Calculated properties

Formula  Symmetry  Method  Remark  Mixing energy relative to Cu2SiSe3 and Cu2SiTe3 in the Cc structure [meV atom⁻¹]
Cu4Si2Te3Se3  No. 1  LDA  doubtful: it includes the strain energy of another functional's geometry  14.05